DFT results

When cubic Fr₂AgGaF₆ (Fm-3m) is calculated with r2SCAN+D3(BJ)-ATM, the E_f is -2.68 eV atom⁻¹. When tetragonal MgIn₂GeN₄ (I-4) is calculated with DFT (PBEsol), the E_f is -0.34 eV atom⁻¹. We ran PET-MAD-S 1.6 (machine-learned potential) on cubic Ag₇In (Fm-3m) and found that its E_f is 0.00 eV atom⁻¹. When cubic TiIrZnAl (F-43m) is calculated with RPA@r2SCAN, the E_f is -0.68 eV atom⁻¹.